With r²SCAN+U, we obtain for the (001) surface of Ca2ScWO6 (P21/c) (ending in Ca2O2 over 2 O and, on the other side, ending in 2 O over ScW) an average surface energy of 1.31 J/m^2, a filled surface-state position with respect to the VB maximum of 0.18 eV and a mean direction-averaged surface stress (tensile positive) of -0.3 N/m.

With DFT (r2SCAN), we obtain for the (011) surface of BaP10 (Cmc21) (ending in 2 P over 2 P and Ba and, on the other side, ending in 2 P over P) an average surface energy of 0.42 J/m^2 and a mean direction-averaged surface stress (tensile positive) of 0.2 N/m.